Simulation summary

| crystal | space group | case | method | remark | result |
|---|---|---|---|---|---|
| monoclinic zirconium oxide | - | C–F complex (CO–FO), charge 0, spin 1/2, on the O site with 4 Zr at a mean 2.21 Å and the O site with 3 Zr at a mean 2.09 Å, about C1 symmetry, nucleus: O with 4 Zr at 2.15 to 2.30 Å, 2.59 Å from the atom with the most spin | DFT-HSE06 | this charge is never the stable one | smallest-magnitude principal value of the ¹⁷O hyperfine tensor -12.6 MHz; ¹⁷O principal hyperfine coupling constant (middle by magnitude) -13.0 MHz; ¹⁷O principal hyperfine coupling constant (largest in magnitude) -41.1 MHz; core contribution to the ¹⁷O Fermi contact term 7.40 MHz |
| Cu (copper) | Fm-3m | Zn impurity on the (111) surface, unreconstructed vicinal (557), A-type steps, 12.4 Å terraces, Zn substituting for a mid-terrace surface Cu atom, one per 7.6 Å of step length | DFT-PBEsol | - | vertical distance above the unrelaxed terrace plane 0.10 Å; shortest zinc-copper distance 2.52 Å |
| the second transition state in the aqueous oxidation of the Si-Si bond of Si(SiH3)3-SiH3 (a cluster model of silicon) by H2O2 with F⁻ | - | 3 further explicit waters, etchant at 1 mol/L, its parts already together, multistep oxidation; at this point: 2 Si-O bonds form, O-O breaks and H transfer | B3LYP-D4/C-PCM | - | Si–Si(leaving group) distance 3.341 Å; magnitude of the imaginary vibrational frequency 497 cm-1; internuclear distance of the nascent Si–O bond 2.682 Å; bond angle between the attacking and departing groups 73 deg |
| amorphous 10:1:1 indium-gallium-zinc oxide | - | In atom (bonded to 6 O; 3.91 Å from the defect) at an O vacancy with one H 3.1 Å away (charge -1; as H on metal; the missing O was bonded to 4 In; the metals nearest to the vacant site are In at 1.7 Å, In at 1.9 Å, In at 2.2 Å, In at 3.1 Å and In at 3.7 Å) | DFT-r2SCAN | not checked against measurements; a learned potential made the glass; it may ionize in a larger cell; metals trap two of the electrons, and in HSE06 such forms are almost never as stable as charge +1; without the cell's charged background, about 0.2 eV higher per unit of positive charge; with the core hole its sign may differ | initial-state In 1s core-level binding energy shift relative to the In average in the defect-free film 0.04 eV; initial-state In 1s core-level shift (CLS) from the same atom's binding energy in the pristine structure 0.01 eV |
| gaseous Nb(O)HEt2 | - | name: diethylhydridooxoniobium | binary-encounter-Bethe (BEB) theory on Hartree-Fock orbitals with an ωB97M-V threshold | not checked against measurements | Maxwell-averaged electron ionisation rate coefficient ⟨σv⟩ at T_e = 2 eV 4.3e-16 m³/s; Maxwell-averaged electron ionisation rate coefficient ⟨σv⟩ at T_e = 3 eV 3.3e-15 m³/s; Maxwell-averaged electron ionisation rate coefficient ⟨σv⟩ at T_e = 5 eV 2.2e-14 m³/s; Maxwell-averaged electron ionisation rate coefficient ⟨σv⟩ at T_e = 10 eV 1.1e-13 m³/s |
| Sc:ZrO2, tetragonal P42/nmc, 6.25% cation-site substitution with 1.56% compensating and 3.12% additional uncompensated O-site vacancies | - | cell and ions relaxed to zero stress, single Zr30Sc2O61 SQS cell | HSE06 on r2SCAN+rVV10 geometries | not checked against measurements | HOMO energy relative to the polar Pca2_1 phase, anion-aligned 0.40 eV; CBM position referenced to the CBM of the polar Pca21 phase, using anion alignment 0.37 eV |
| (001) facet of monoclinic-phase HfO2, fluorinated to 7.6 bridging F per nm² | - | surface Hf atom (bonded to 4 O and 2 F, and to F of the adsorbate; 1.1 Å below the adsorbate-free surface's top heavy atom) beside intact adsorbed hexafluoroacetylacetone (enol), at a coverage of 0.95/nm² | PBEsol ΔSCF on r2SCAN+rVV10 geometries | its lab check passed, but had no case like this; one of several forms of this termination; the surface is metastable, as it has a lower form; at best metastable, as a reacted form is lower; less sure for a transition metal in a compound | Hf 4f7/2 binding energy shift relative to the substrate peak 0.70 eV |
| α-cristobalite SiO2(101) with 4.9 Q³ silanols/nm² | - | C atom (in a molecule with no bond to the surface; bonded to H and 2 C; one of 2 alike) of intact adsorbed Pd(acac)2, at a coverage of 0.61/nm² | r2SCAN ΔSCF on r2SCAN+rVV10 geometries | its lab check passed, but had no case like this | C 1s binding energy (referenced to the vacuum level of the adsorbate-free surface, calibrated to one measured line) 290.00 eV |
| clean Rh(111) single-crystal surface | - | ordered monolayer of the carboxylic acid C7H6O2 (R-COOH → RCOO* + ½ H2, R = phenyl), coverage 4.6 molecules nm⁻², 2 per surface cell | optB88-vdW on rev-vdW-DF2 geometries | not checked against measurements | SAM formation energy per molecule vs the unfunctionalized surface and gas-phase precursor (negative if exothermic) -1.40 eV |
| C (carbon) | Fd-3m | As–H complex (As_C–H_i), total magnetic moment 0 μB for q = +2 and 1 μB for q = +1 | DFT-HSE06 | the pair isn't bound at some charges; the carrier changes its orbital on the way; one vibration describes it poorly; such barriers missed their lab check, and real ones can be far lower | classical activation energy for hole capture at charge +1, from the CC diagram 0.35 eV |
| substitutional As on the Ti site 4.2 Å below the Si-terminated C49-TiSi2(021) surface | - | a shortest, c intermediate, b longest axis | r2SCAN+rVV10 on rescaled rev-vdW-DF2 geometries | the same calculation in rev-vdW-DF2 missed its lab check on pure metals; the real surface would probably be partly covered by its own adatoms; reference state: metastable, as a structure with a displaced host atom lies lower | E_seg (vs. equivalent site 4.5 Å deep, negative when this site is preferred) 0.27 eV |
| gaseous ZnH(OH) | - | name: hydrido(hydroxo)zinc | binary-encounter-Bethe (BEB) theory on G0W0 levels//ωB97X-D3(BJ) | not checked against measurements | Maxwell-averaged electron ionisation rate coefficient ⟨σv⟩ at T_e = 2 eV 9e-17 m³/s; Maxwell-averaged electron ionisation rate coefficient ⟨σv⟩ at T_e = 3 eV 8.5e-16 m³/s; Maxwell-averaged electron ionisation rate coefficient ⟨σv⟩ at T_e = 5 eV 6e-15 m³/s; Maxwell-averaged electron ionisation rate coefficient ⟨σv⟩ at T_e = 10 eV 3.3e-14 m³/s |
| gas-phase dissociative ionization e⁻ + Hf(OMe)3(OSiMe3) → Hf(OMe)2(OSiMe3)⁺ (rearranged) + OCH3 + 2 e⁻ | - | - | PBE0-D3(BJ)//ωB97X-D3(BJ) | not checked against measurements | E_th (thermochemical, 0 K) 10.51 eV |
| solid C24H43O5Sb (SMILES CC[O][Sb]12([O]C(C(C)(C)C)=CC(C(C)(C)C)=[O+]1)[O]C(C(C)(C)C)=C[C-](C(C)(C)C)[O]2) | - | molecular crystal, space group C2/c, 4 formula units per primitive cell, an ordered model of a disordered crystal | PBE0-D4//rev-vdW-DF2 | the same calculation in rev-vdW-DF2 missed its lab check on differences between like compounds | electronic energy change on sublimation (no vibrational terms) 124.0 kJ/mol; enthalpy of sublimation at 298 K, estimated as the static sublimation energy minus 2RT 119.0 kJ/mol; dispersion component (D4) of the static energy of sublimation 152.4 kJ/mol |
| SiH3Cl* → SiH2Cl* + H* on CoSi2(111), Si-terminated, 1.3 iPr-amd nm⁻² precoverage | - | 1.49 nm² cell, iPr-amd: N,N'-diisopropylacetamidinate | harmonic transition-state theory on r2SCAN+rVV10//rev-vdW-DF2 | the same calculation in rev-vdW-DF2 missed its lab check on clean surfaces' barriers; any barrier to entering the layer is left out; DFT didn't follow the whole path | log10 of the reactive sticking probability at 300 °C, assuming no blocking by the layer -3.2 |
| H3PO4-assisted aqueous hydrolysis of the Si-O bond in Si(OH)2-O of the strained-SiO2 ring model Si(OH)2O(SiH2O)2 | - | associative pathway, 3 additional explicit waters, etchant concentration 1 mol/L | ωB97M-V/C-PCM//B3LYP-D4 | this method missed its lab check | ΔG of the reactant complex vs. separated reactants (25 °C) 21.8 kJ/mol; ΔG for forming the first intermediate, an adduct, from the separate reactants at 25 °C 48.9 kJ/mol |